Calculated properties

## Sn2VO3 [P-1]
r2SCAN+U+rVV10 results
formation enthalpy: -1.66 eV/atom

## VPdZn6 [P4/mmm]
PBEsol results
formation enthalpy: -0.14 eV/atom

## Mn2SiTe4 [Pnma]
r2SCAN+rVV10 results
formation enthalpy: -0.34 eV/atom

## CaZnHf2N4 [R-3m]
r2SCAN results
formation enthalpy: -1.35 eV/atom